Calculated properties

Zn0.75Cd0.25Se0.6875Te0.3125/MgS1−xSex (x = 0.625) heterojunction grown on InP(110) by HSE06 with spin–orbit coupling -> conduction-band offset (second layer minus the first layer) 0.592 eV, valence-band offset (first layer minus the second layer) 1.442 eV, calculated band gap of the first layer 1.607 eV, calculated band gap of the second layer 3.640 eV